DFT results

Calculations on La3NiGa (space group C2/m) with r2SCAN yield a mean Bader charge (La) of 0.93 e, a mean Bader charge (Ni) of -1.43 e and a mean Bader charge (Ga) of -1.35 e. Calculations on Mn5Al (space group C2/m) with r2SCAN yield a mean Bader charge (Mn) of -0.07 e and a mean Bader charge (Al) of 0.36 e. Calculations on TiBi (space group P4/nmm) with r²SCAN+rVV10 yield a mean Bader charge (Ti) of 0.79 e and a mean Bader charge (Bi) of -0.79 e. With r²SCAN+rVV10, we obtain for HgN2F2 (space group C2/m) a mean Bader charge (Hg) of 1.34 e, a mean Bader charge (N) of 0.00 e and a mean Bader charge (F) of -0.67 e. Calculations on NiPd4Pt (space group P2/m) with r2SCAN yield a mean Bader charge (Ni) of 0.48 e, a mean Bader charge (Pd) of -0.04 e and a mean Bader charge (Pt) of -0.31 e. With r2SCAN, we obtain for Hf3ZnIn2 (space group P4/mmm) a mean Bader charge (Hf) of 0.86 e, a mean Bader charge (Zn) of -1.01 e and a mean Bader charge (In) of -0.79 e. With r²SCAN+rVV10, we obtain for Cs2LiTlBi2 (space group Ibam) a mean Bader charge (Cs) of 0.67 e, a mean Bader charge (Li) of 0.87 e, a mean Bader charge (Tl) of 0.01 e and a mean Bader charge (Bi) of -1.11 e. Calculations on Fe2AlSi (space group Fm-3m) with r2SCAN yield a mean Bader charge (Fe) of -1.10 e, a mean Bader charge (Al) of 2.22 e and a mean Bader charge (Si) of -0.02 e. Calculations on ZnHf4N3 (space group P63/mmc) with r2SCAN yield a mean Bader charge (Zn) of -1.08 e, a mean Bader charge (Hf) of 1.78 e and a mean Bader charge (N) of -2.01 e. Calculations on LiTaCl6 (space group P-31m) with r²SCAN+rVV10 yield a mean Bader charge (Li) of 0.91 e, a mean Bader charge (Ta) of 2.61 e and a mean Bader charge (Cl) of -0.59 e. With r2SCAN, we obtain for LaAu2GaGe (space group P4/nmm) a mean Bader charge (La) of 1.64 e, a mean Bader charge (Au) of -1.00 e, a mean Bader charge (Ga) of 0.37 e and a mean Bader charge (Ge) of 0.00 e. Calculations on CsRbMgBr4 (space group P21/m) with r²SCAN+rVV10 yield a mean Bader charge (Cs) of 0.86 e, a mean Bader charge (Rb) of 0.85 e, a mean Bader charge (Mg) of 1.68 e and a mean Bader charge (Br) of -0.85 e. With r2SCAN, we obtain for TiNi9Al2 (space group P4/mmm) a mean Bader charge (Ti) of 1.45 e, a mean Bader charge (Ni) of -0.61 e and a mean Bader charge (Al) of 2.03 e. Calculations on TiOCl (titanium(III) oxide chloride) (space group Pmmn) with r²SCAN+U+rVV10 yield a mean Bader charge (Ti) of 2.01 e, a mean Bader charge (O) of -1.34 e and a mean Bader charge (Cl) of -0.67 e. Calculations on Na2HBO2 (space group Cmcm) with r2SCAN yield a mean Bader charge (Na) of 0.87 e, a mean Bader charge (H) of -0.72 e, a mean Bader charge (B) of 2.27 e and a mean Bader charge (O) of -1.65 e. With r²SCAN+rVV10, we obtain for C6H22N2O6P2 (space group P21/c) a mean Bader charge (C) of 0.12 e, a mean Bader charge (H) of 0.16 e, a mean Bader charge (P) of 3.66 e, a mean Bader charge (O) of -1.52 e and a mean Bader charge (N) of -1.18 e. Calculations on CrSnTe4 (space group Imma) with r²SCAN+rVV10 yield a mean Bader charge (Cr) of 0.98 e, a mean Bader charge (Sn) of 0.81 e and a mean Bader charge (Te) of -0.45 e. With r²SCAN+rVV10, we obtain for In2SnBi2 (space group C2/m) a mean Bader charge (In) of 0.14 e, a mean Bader charge (Sn) of -0.02 e and a mean Bader charge (Bi) of -0.13 e. With r2SCAN, we obtain for Sc2Pt9Ga (space group P4/mmm) a mean Bader charge (Sc) of 1.72 e, a mean Bader charge (Pt) of -0.49 e and a mean Bader charge (Ga) of 0.97 e. Calculations on C8H16Cl6O5Re2 (space group P-1) with r²SCAN+rVV10 yield a mean Bader charge (Re) of 2.51 e, a mean Bader charge (H) of 0.05 e, a mean Bader charge (C) of 0.20 e, a mean Bader charge (O) of -0.91 e and a mean Bader charge (Cl) of -0.48 e. With r2SCAN, we obtain for V4GaC2As (space group P-6m2) a mean Bader charge (V) of 1.28 e, a mean Bader charge (Ga) of -0.64 e, a mean Bader charge (C) of -1.79 e and a mean Bader charge (As) of -0.92 e. Calculations on CsScGeTe3 (space group P21/m) with r²SCAN+rVV10 yield a mean Bader charge (Cs) of 0.77 e, a mean Bader charge (Sc) of 1.70 e, a mean Bader charge (Ge) of 0.33 e and a mean Bader charge (Te) of -0.93 e. With r2SCAN, we obtain for Cu3Au-type Pd3Sn a mean Bader charge (Pd) of -0.29 e and a mean Bader charge (Sn) of 0.87 e. Calculations on Cs2AgRhBr6 (space group Fm-3m) with r²SCAN+rVV10 yield a mean Bader charge (Cs) of 0.85 e, a mean Bader charge (Ag) of 0.62 e, a mean Bader charge (Rh) of 0.72 e and a mean Bader charge (Br) of -0.50 e. Calculations on Ba3Pt2Ga9 (space group Immm) with r2SCAN yield a mean Bader charge (Ba) of 1.19 e, a mean Bader charge (Pt) of -1.25 e and a mean Bader charge (Ga) of -0.12 e. Calculations on Zn2SiTe4 (space group I-42m) with r²SCAN+rVV10 yield a mean Bader charge (Zn) of 0.57 e, a mean Bader charge (Si) of 0.90 e and a mean Bader charge (Te) of -0.51 e. Calculations on La2Ir4AsP3 (space group P-4m2) with r2SCAN yield a mean Bader charge (La) of 1.60 e, a mean Bader charge (Ir) of -0.61 e, a mean Bader charge (As) of 0.04 e and a mean Bader charge (P) of -0.26 e. Calculations on SrCoSi (space group P4/nmm) with r²SCAN+rVV10 yield a mean Bader charge (Sr) of 1.17 e, a mean Bader charge (Co) of -0.62 e and a mean Bader charge (Si) of -0.55 e. With r2SCAN, we obtain for TiPtGa (space group P63/mmc) a mean Bader charge (Ti) of 1.39 e, a mean Bader charge (Pt) of -1.64 e and a mean Bader charge (Ga) of 0.25 e. Calculations on CaAg6In6 (space group Immm) with r2SCAN yield a mean Bader charge (Ca) of 1.38 e, a mean Bader charge (Ag) of -0.32 e and a mean Bader charge (In) of 0.09 e. With r2SCAN, we obtain for YbIrIn5 (space group P4/mmm) a mean Bader charge (Yb) of 1.27 e, a mean Bader charge (Ir) of -1.37 e and a mean Bader charge (In) of 0.02 e. With r2SCAN, we obtain for Ca12Cu6Al (space group Im-3) a mean Bader charge (Ca) of 1.19 e, a mean Bader charge (Cu) of -1.71 e and a mean Bader charge (Al) of -3.05 e.